Calculated properties

## TiCoCuNi (P4mm)
DFT (LDA) results
magnetic moment per atom: 0.00 μ_B/atom

## VFe2Si (Fm-3m), using the MnFe2Si cell parameters
WC results
magnetic moment per atom: 0.19 μ_B/atom

## BiRuSc2O6 (R3), using the BiRuFe2O6 cell parameters
AM05 results
magnetic moment per atom: 0.10 μ_B/atom

## Y2CrMnO6 (P-6m2), biaxially strained by +1.2% in the (10-10) plane
DFT-PBE results
magnetic moment per atom: 0.70 μ_B/atom

## MgMnO2 (P3m1)
WC results
remark: not the ground state
magnetic moment per atom: 1.25 μ_B/atom

## FeNiB2 (I41md)
DFT-PBEsol results
magnetic moment per atom: 0.19 μ_B/atom

## TaCo2Al (P4/mmm), AFM, alternating (001) planes
DFT-PBEsol results
magnetic moment per atom: 0.00 μ_B/atom
experiment: TaCo2Al (phase not stated): saturation moment per atom 0.375 μB (at 4.2 or 5 K)

## MoVTe4 (P-6m2)
r²SCAN+rVV10 results
magnetic moment per atom: 0.17 μ_B/atom

## MnRh2Lu (Fm-3m), using the MnRh2Ti cell parameters
r²SCAN+rVV10 results
magnetic moment per atom: 1.10 μ_B/atom

## Na2MgNiF7 (Imma)
PBE+U results
magnetic moment per atom: 0.00 μ_B/atom

## MnFe2Pd4Ni5 (Pmm2), biaxially strained by -2% in the (001) plane
DFT (LDA) results
magnetic moment per atom: 1.15 μ_B/atom

## TiV3O8 (C2/m), shear strain of +1.5% between the [100] and [010] directions
HSE03 results
magnetic moment per atom: 0.25 μ_B/atom

## Nd2FeScO6 (P4/mmm), on the lattice of La2FeScO6
hybrid DFT (HSE06) results
magnetic moment per atom: 0.90 μ_B/atom

## Co8CN (Fm-3m)
DFT-PBE results
magnetic moment per atom: 1.25 μ_B/atom

## CrNi3Tl2Se4 (P-4m2), +1% uniaxial strain along [001], other dimensions held
DFT-PBE results
magnetic moment per atom: 0.22 μ_B/atom

## VPtSSe3 (P3m1), shear strain of +4.5% between the [1-100] and [0001] directions
r²SCAN+D3(BJ)-ATM results
magnetic moment per atom: 0.22 μ_B/atom